DFT results

Si: silicon with 2 B and 1 N added, and 2 Si removed, in charge state −1, structure d2b167 by PBEsol → energy from the start -0.45 eV
MgMo2O7 in P21 by r2SCAN → electron self-trapping energy 1.13 eV, depth of the self-trapped electron's level 2.38 eV, depth of the level of an electron self-trapped on Mo 2.38 eV
Li2Ti4Os2Rh3 in I4/mmm by r2SCAN+rVV10 → density 9.38 g/cm³, cohesive energy 5.89 eV/atom, states at Fermi level 0.46 per eV per atom
LaRhGe3 in I4mm by r2SCAN → volume 20 Å³ per atom
CdCl2 in Pnnm by r2SCAN+D4 → net magnetic moment 0.0 μB per atom
Li3ZnInS4 in Pc, element: Li, temperature: 600, vacancies: 2 by PET-MAD, by classical dynamics → log10 of Li's tracer diffusion coefficient (or its upper limit) at 600 K with 2% of its sites empty, in dynamics under a universal potential -5.45 cm²/s, log10 of Li's ionic conductivity (or its upper limit) at 600 K with 2% of its sites empty, in dynamics under a universal potential -0.46 S/cm, activation energy of Li's diffusion with 2% of its sites empty, in dynamics under a universal potential 0.28 eV
Ta4N5 in I4/m by r2SCAN+rVV10 → volume 11 Å³ per atom
BiCd2GaO6 in R3 by r2SCAN → volume 13 Å³ per atom